First-principles data

YAg5Zn7 (Imm2)
functional: r2SCAN meta-GGA
shortest Zn–Zn distance: 2.58 Å
shortest Ag–Zn distance: 2.62 Å
shortest Y–Zn distance: 3.12 Å

IrRh4Mn (Cmmm)
functional: r2SCAN meta-GGA
plasma energy ħω_p: 5.57 eV
Fermi velocity v_F (rms): 4.16 ×10⁵ m/s
bulk resistivity × electron mean free path: 7.26 ×10⁻¹⁶ Ω m²
ħω_p,min: 4.47 eV
largest intraband plasma frequency: 6.07 eV
product of resistivity and electron mean free path along the most favourable axis: 6.33 ×10⁻¹⁶ Ω m²

ZnNaHSe (R-3m)
functional: r2SCAN meta-GGA
average volume per atom: 18.2 Å^3/atom

Y3PO3 (C2/m)
functional: r2SCAN meta-GGA
B/G ratio: 2.92
speed of longitudinal sound waves: 5.75 km s⁻¹
shear-wave speed c_s: 2.79 km s⁻¹
Debye sound velocity v_D: 3.13 km s⁻¹
θ_D: 362 K
minimum lattice thermal conductivity: 0.95 W/m·K